[r2SCAN+rVV10] Ni4Pd [#87], (231) face: workfunction = 4.65 eV
[r²SCAN] CaB2TeO6 [Pna21]: formation energy from the elements = -2.34 eV atom⁻¹